First-principles data

rhombohedral CaHf4P6O24 (R-3) by HSE06 => calculated bandgap 6.9 eV
triclinic C12H14MnN4O14 (P-1) by HSE06 => calculated bandgap 1.5 eV
orthorhombic AlCu3Ca4 (Pmm2) by r²SCAN => calculated bandgap 0.0 eV
hexagonal Au2Sr (P6/mmm) by HSE06 => calculated bandgap 0.0 eV
svyatoslavite (Al2CaSi2O8) by HSE06 => calculated bandgap 6.6 eV
triclinic C13H8Cl2N6O2 (P-1) by HSE06 => calculated bandgap 2.7 eV
monoclinic NpAc2K3Se6 (C2/m) by HSE06 => calculated bandgap 2.4 eV
monoclinic Ag3CmF7 (Cm) by HSE06 => calculated bandgap 0.2 eV
tetragonal Mn5VNb2B2 (P4/mbm) by r²SCAN => calculated bandgap 0.0 eV
orthorhombic SnS (Cmcm) by r2SCAN+rVV10 => calculated bandgap 0.8 eV [experiment: SnS (orthorhombic, Pnma): band gap 1.08 eV]
cubic RhSr2LiO6 (Fm-3m) by HSE06 => calculated bandgap 0.0 eV
monoclinic RuCoBa2O6 (C2/m) by HSE06 => calculated bandgap 2.3 eV
rhombohedral PtMgY2O6 (R3) by HSE06 => calculated bandgap 4.1 eV
monoclinic AlGa2ScS6 (C2/c) by HSE06 => calculated bandgap 2.3 eV
monoclinic LuO2H (P2_1/m) by HSE06 => calculated bandgap 5.6 eV
monoclinic ScFeCsTe3 (P2_1/m) by HSE06 => calculated bandgap 1.0 eV
CsTcO4 (Pnma) by r²SCAN => calculated bandgap 4.0 eV
monoclinic YSeO3F (P2_1/m) by GW (G0W0@r2SCAN) => calculated bandgap 7.0 eV
monoclinic CrK2F5 (C2/c) by HSE06 => calculated bandgap 5.3 eV
monoclinic K2GeSe4 (P2_1/c) by HSE06 => calculated bandgap 2.7 eV
LaRhAu2 (P4/mmm) by HSE06 => calculated bandgap 0.0 eV
tetragonal NbAgCs2O4 (I-4) by HSE06 => calculated bandgap 4.0 eV
cubic GaPtFeTi (F-43m) by r²SCAN => calculated bandgap 0.0 eV
monoclinic SnTl2Cs2Br6 (C2/m) by HSE06 => calculated bandgap 3.2 eV
monoclinic UCsTe2F (P2_1/m) by HSE06 => calculated bandgap 1.8 eV
Cu2CdTe3O8Cl2 (P2/c) by HSE06 => calculated bandgap 3.9 eV
rhombohedral BiNd3Tl4S8 (R-3m) by HSE06 (remark: 4f levels left out) => calculated bandgap 1.7 eV
triclinic Zn2Ag2F7 (P-1) by HSE06 => calculated bandgap 0.8 eV
α-CaB2H8 (Fddd) by HSE06 => calculated bandgap 6.3 eV
trigonal Mo2WTe2S4 (P3m1) by r2SCAN+rVV10 => calculated bandgap 0.0 eV
CaFeAuP (P4/nmm) by r²SCAN => calculated bandgap 0.0 eV
TiTa2O6 (C2/m) by HSE06 => calculated bandgap 0.7 eV